At the r2SCAN+rVV10 level, CuBa<sub>2</sub>TeS<sub>5</sub> (Cmc2<sub>1</sub>) shows an electron effective mass along a of 0.86 m₀, a c-axis electron effective mass of 1.2 m₀ and an effective electron mass in the b direction of 13 m₀.
At the DFT-r2SCAN level, MoCuO<sub>4</sub> (Cmcm) shows a c-axis electron effective mass of 14 m₀ and an electron effective mass along a of 20 m₀.
At the DFT-r2SCAN level, Na<sub>4</sub>SbO<sub>5</sub> (I4) shows an ab-plane effective electron mass of 2.0 m₀ and a c-axis electron effective mass of 14 m₀.
According to r2SCAN+rVV10, InGeS<sub>3</sub> (C2/m) has an effective electron mass in the b direction of 0.17 m₀, an electron effective mass m<sub>e</sub>* at 11° to [101] of 0.63 m₀ and a m<sub>e</sub>* along [10−1] of 0.89 m₀.
At the DFT-r2SCAN level, Ag<sub>2</sub>Na<sub>3</sub>SbO<sub>6</sub> (C2/m) shows an effective electron mass in the b direction of 6.3 m₀ and an electron effective mass along a of 10 m₀.
According to r2SCAN+rVV10, UIBr<sub>2</sub> (Cmcm) has an electron effective mass along a of 0.25 m₀, an effective electron mass in the b direction of 1.1 m₀ and a c-axis electron effective mass of 1.2 m₀.
According to r2SCAN+rVV10, YHAt<sub>2</sub> (P6<sub>3</sub>/mmc) has an ab-plane effective electron mass of 1.1 m₀ and a c-axis electron effective mass of 0.40 m₀.
According to DFT-r2SCAN, GaAlF6 (R-3) has an ab-plane effective electron mass of 0.61 m₀ and a c-axis electron effective mass of 0.56 m₀.
At the DFT-r2SCAN level, Ag5F7 (P-1) shows an electron effective mass m<sub>e</sub>* at 9° to [1−11] of 1.4 m₀, an electron effective mass m<sub>e</sub>* at 26° to [1−1−1] of 4.0 m₀ and an effective electron mass at 25° to the a* axis of 24 m₀.
According to r2SCAN+rVV10, Bi<sub>2</sub>NaKCl<sub>8</sub> (P2/m) has an effective electron mass in the b direction of 0.30 m₀, a c-axis electron effective mass of 2.1 m₀ and an effective mass of electrons normal to the (100) plane of 34 m₀.
At the r2SCAN+U+rVV10 level, NiMgRbCl<sub>6</sub> (C2) shows an effective electron mass in the b direction of 2.1 m₀.
According to r2SCAN+rVV10, In<sub>2</sub>YTlBr<sub>6</sub> (R3) has an ab-plane effective electron mass of 1.7 m₀ and a c-axis electron effective mass of 0.85 m₀.